First-principles data

compound & space group & system & functional & remark & substitution energy [eV] \\
\hline
Pt2Si & P31m & Nb substituting for Pt (4-fold site), 1 in 18 & PBEsol & doubtful: a reported test of magnetic order or of stability may not show what is said of it & 1.4 \\
Zr5Te4 & I4/m, tetragonal & Ti_Zr (7-fold site), 1/15 substitution & r²SCAN & - & 0.5 \\
H3Sn2PCO3Cl2 & P-1, triclinic & As_P, 1/4 substitution & optB88-vdW & doubtful: it includes the strain energy of another functional's geometry & 3.5 \\
In3Cu8Ag & P3m1, trigonal & Ge_In (next to 3 Ag, 12 Cu and 1 In), 1/9 substitution & vdW-DF2 & doubtful: it includes the strain energy of another functional's geometry & 0.4 \\
GaAuTe2 & P1, triclinic & Cd_Ga (next to 1 Au and 4 Te), 1/8 substitution & LDA & doubtful: it includes the strain energy of another functional's geometry & 0.1 \\
Zr5Ru & P4/mmm & Y substituting for Zr (site 3 of 3), 1 in 20 & HSE06 & - & 0.6 \\
Ga2Nb2Ti & P4/mbm, tetragonal & Ta_Ti, 1/6 substitution & OFR2 & doubtful: it includes the strain energy of another functional's geometry & 0.0 \\
CsCl-type AlRu & - & Re_Ru, 1/16 substitution & OFR2 & doubtful: it includes the strain energy of another functional's geometry & 1.2 \\
ZnTe & P6422, hexagonal & Ta_Zn, 1/12 substitution & r²SCAN & - & 2.4 \\
BaCF & C2/m & N substituting for C, 1 in 8 & PBEsol & - & -1.3 \\
Zn5Cd3Se4Te4 & R3m, rhombohedral & As_Se (site 4 of 4), 1/12 substitution & BEEF-vdW & doubtful: it includes the strain energy of another functional's geometry & 1.6 \\
AlIn7As5Sb3 & Pm, monoclinic & Te_As (site 1 of 5), 1/10 substitution & HSE06 & doubtful & 0.5 \\
SrZnBiF & P4/nmm & S substituting for Bi, 1 in 8 & r2SCAN+D3(BJ)-ATM+SOC & doubtful & -1.0 \\
Sc3ZnN2 & P63/mmc & In substituting for Zn, 1 in 8 & HSE06 & - & -0.9 \\
C15 Cr2Nb & Fd-3m, cubic & Cu_Cr, 1/16 substitution & MACE-MPA-0 (machine-learned potential) & - & 0.7 \\
GaPtZr4 & I422, tetragonal & Y_Zr, 1/16 substitution & MACE-MPA-0 (machine-learned potential) & - & 0.4 \\